{"formula": "BaPd2InGe", "sg": "P4/nmm, no. 129", "xc": "GGA-PBEsol", "volume [Å³ per atom]": 22}
{"formula": "Si2Ge3C3", "sg": "Cm, no. 8", "xc": "r2SCAN meta-GGA", "volume [Å³ per atom]": 14}
{"formula": "MnFeGe", "sg": "Pmmn, no. 59", "xc": "r2SCAN meta-GGA", "volume [Å³ per atom]": 13}
{"formula": "TiSi2-type RuAl2", "xc": "PET-OMat-S+D3(BJ) (machine-learned potential)", "volume [Å³ per atom]": 14}
{"formula": "BeCdSnPbAs4", "sg": "C2, no. 5", "xc": "r2SCAN meta-GGA", "volume [Å³ per atom]": 26}
{"formula": "ordered SrTa0.5Nb0.5NO2", "sg": "I4, no. 79", "xc": "MS-B86bl", "volume [Å³ per atom]": 14}
{"formula": "TiCrP8", "sg": "C2, no. 5", "xc": "MS0", "remark": "doubtful", "volume [Å³ per atom]": 16}
{"formula": "ordered Zr2CTe0.5Se0.5", "sg": "P-6m2, no. 187", "xc": "r2SCAN meta-GGA", "volume [Å³ per atom]": 17}
{"formula": "TiVNi2Si3Ge", "sg": "C2/m, no. 12", "xc": "r2SCAN meta-GGA", "volume [Å³ per atom]": 13}
{"formula": "Ag4Cu", "sg": "P4/mmm, no. 123", "xc": "SevenNet-0 (machine-learned potential)", "volume [Å³ per atom]": 17}
{"formula": "MgHfN2", "sg": "P3m1, no. 156", "xc": "HSE06 hybrid DFT", "volume [Å³ per atom]": 12}
{"formula": "SrBaCaNSb", "sg": "Pmmm, no. 47", "xc": "PET-OMat-S (machine-learned potential)", "volume [Å³ per atom]": 29}